Calculated properties

solid Ti2(thd)2(OiPr)6, hypothetical molecular crystal, packing as in the Hf analogue, space group P-1, 1 formula unit per primitive cell, disorder removed by choosing one ordered arrangement | rev-vdW-DF2 | average length of the Ti–O bonds: 1.981 Å | average bridged Ti–Ti distance: 3.251 Å | shortest nonbonded H...H distance between molecules: 2.18 Å | shortest intermolecular C···H distance: 2.96 Å | shortest nonbonded C...C distance between molecules: 3.62 Å